Simulation summary

| compound | space group | functional | result |
|---|---|---|---|
| YAu2ZnGa | I-4m2 | r2SCAN meta-GGA | Vzz(Ga) -4.27 ×10²¹ V/m²; electric field gradient asymmetry η at the gallium nucleus 0.00; magnitude of CQ(Ga) 17.7 MHz; highest nuclear quadrupole resonance frequency of gallium 8.83 MHz |
| rhombohedral HfTa(AsO4)3 | R3c | r2SCAN meta-GGA | Vzz(Hf) 5.32 ×10²¹ V/m²; electric field gradient asymmetry η at the hafnium nucleus 0.00; magnitude of CQ(Hf) 434 MHz; highest nuclear quadrupole resonance frequency of hafnium 92.9 MHz; Vzz(Ta) -0.45 ×10²¹ V/m²; electric field gradient asymmetry η at the tantalum nucleus 0.00 |